Computed values

1. amorphous InGaZnO4, Ga atom (bonded to 4 O; 3.91 Å from the defect) at an O vacancy holding one H (charge -1; as H on metal; the missing O was bonded to 2 Ga and 1 Zn; nearest metals Ga at 1.9 Å, Zn at 2.1 Å, Ga at 2.7 Å, Ga at 3.1 Å and Zn at 3.4 Å): r2SCAN (remark: such values missed their lab check; a learned potential made the glass; it may ionize in a larger cell; metals trap two of the electrons, and in HSE06 such forms are almost never as stable as charge +1) quadrupole coupling C_Q of ⁷¹Ga -11.7 MHz, field-gradient asymmetry η 0.18